When the Nb_Hf–V_O center in m-hafnium dioxide (on O bonded to 4 Hf at 2.20 Å on average, magnetization 1 μB per cell at charge -2 and 2 μB per cell at charge -3, not the lowest-energy form at charge -3) is calculated with HISS + one-dimensional multiphonon theory with HSE06 coupling (remark: such values missed their lab check badly, and real capture can be far faster), the direct multiphonon-emission cross section for conduction-band electron capture at 300 K, q = -2 is 7.3e-21 cm².